First-principles data

At the HSE06 hybrid DFT level, RaCu₃O₄ (#65) shows a calculated smallest direct band-gap energy E_g,dir of 2.97 eV and a calculated E_g^SOC of 2.78 eV. At the r2SCAN meta-GGA level, Ca₅Te₃O₁₄ (#64) shows an elastic modulus c44 of 88.0 GPa, an elastic modulus c55 of 72.5 GPa and an elastic modulus c66 of 83.8 GPa.